DFT results

| Crystal | Space group | Case | Method | Remark | Result | experiment |
|---|---|---|---|---|---|---|
| AlTaO4 | P2/c | (001) surface, 9.8 Å film | r²SCAN | - | mean distance to the closest neighbouring atom 1.861 Å; slab thickness between the outermost nuclei 8.968 Å; minimum interatomic distance 1.823 Å | - |
| SnGe4Se2Te3 | Cm | - | DFT-LDA | doubtful: the gap is so narrow that the bands may be inverted | average electron effective mass 0.11 mₑ | - |
| In2GaAlO6 | R3 | neutral Al vacancy, 40-atom cell, from the pure elements | GGA-PBEsol | - | formation energy E$_f$ 12.2 eV | - |
| AlYLuMg | F$\bar{4}$3m, cubic | - | GGA-PBEsol | - | lattice parameter a 7.202 Å; density ρ 5.604 g cm⁻³; mean distance to the closest neighbouring atom 3.118 Å; minimum interatomic distance 3.118 Å | - |
| Zn$_2$Hg$_2$BeTe$_5$ | R3m, rhombohedral | - | GGA-PBE | - | formation energy per atom -0.3 eV atom⁻¹ | - |
| Li2AgAl | F-43m | - | GGA-PBE | - | mean density of states in a window of roughly ±0.2 eV centred on E$_F$ 0.321 states/eV per atom; avg. Fermi velocity v$_F$ 9.977 10⁵ m/s | - |
| Y2ScInN4 | R-3m | - | GGA-PBE | - | formation energy per atom -1.2 eV atom⁻¹ | - |
| Hf2TiC3 | P2/m | V substituting for Ti, 1 in 4 | GGA-PBEsol | - | lattice parameter a 4.511 Å; unit cell dimension b 4.502 Å; unit-cell edge length c 7.117 Å; mean dopant–neighbour distance over the 6 closest atoms 2.213 Å; change in average atomic volume -0.845 % | - |
| TiSiO4 | I41md | - | r²SCAN | doubtful: the cell and its end members may not have kept one structure | enthalpy of mixing ΔH$_{mix}$ from the P42/mnm end members TiO$_2$ and SiO$_2$ 86.30 meV atom⁻¹ | - |
| InAlTl$_2$Se$_4$ (1 0 0) surface | I$\bar{4}$2m, tetragonal | film thickness 4.0 Å | HSE06@PBE | - | calculated minimum direct energy gap 1.671 eV | - |
| BiBaLi (10$\bar{1}$0) surface | P$\bar{6}$2m, hexagonal | film thickness 21.8 Å | HSE06@PBE | - | VBM depth below vacuum 2.9 eV | - |
| TiSn3O8 | Cmmm | neutral H interstitial, 24-atom cell | GGA-PBE | doubtful | total spin magnetic moment of the cell 0.001 μB; maximum site-projected spin moment 0.000 μB | - |
| Ag (silver) | Fm$\bar{3}$m, cubic | (1 1 1)-oriented surface, film thickness 11.7 Å | PET-OMAD-S (machine-learned potential) | - | surface energy σ 1.0 J/m^2 | Ag (Fm-3m): mean surface energy = 1.14 J/m² |
| CuAu-I GaAlAs$_2$ | - | - | GW (G0W0@PBE) | - | calculated E$_g$ 1.7 eV | - |
| rhombohedral tricalcium silicate | - | neutral vacant oxygen site (site 5 of 9), 27-atom cell, chemical potentials of the pure elements | PBE+rVV10L | doubtful: it includes the strain energy of another functional's geometry | formation energy E$_f$ 5.7 eV | - |
| GaInPSb (11$\bar{2}$0) surface | P3m1, trigonal | film thickness 8.4 Å | HSE | - | calculated minimum direct energy gap 1.938 eV | - |